According to r2SCAN+U, tetragonal BeNiMnO4 in P4_122, tetragonal has a bulk modulus of 207 GPa.